Calculated properties

| formula | case | functional | remark | ⁶⁹Ga isotropic hyperfine coupling [MHz] | ⁶⁹Ga anisotropic hyperfine parameter b (A∥ = a + 2b) [MHz] |
|---|---|---|---|---|---|
| gallium nitride (GaN) | nearest-neighbor Cd(Ga)–Mn(Ga) pair, charge 0, spin 3/2, about Cs symmetry, nucleus: Ga with 4 N at 1.94 to 1.95 Å, 3.22 Å from the atom with the most spin, mean of 2 alike | PBEsol on HSE06 geometries | the isotropic part lacks core polarization | 26.4 | 1.97 |